Simulation summary

wurtzite AlN, Pt_Al, total spin moment of 1 μB in the -2 charge state and 0 μB in the -3 charge state by r2SCAN meta-GGA (remark: this method missed its lab check) => ε(3-/2-) − Ev 3.71 eV, Ec − ε(3-/2-) 1.20 eV